Simulation summary

When the band of the scissor of CH2 bonded to C and Ru (mixed with the C-C stretch of CH2 bonded to C and Ru; antisymmetric deformation of CH3 bonded to C; 2 modes per cell) at the reacting site after the step O-H* + Ru(EtCp)(dmpd) → O-Ru(dmpd)* + EtCpH (dmpd = 2,4-dimethylpentadienyl) on OH-terminated α-cristobalite SiO<sub>2</sub>(101) with 4.9 single Si-OH groups per nm² (1.6 nm² cell) is calculated with r2SCAN+rVV10 (remark: the product may have lower forms), the relative weight of the specified vibration in the band is 46 %.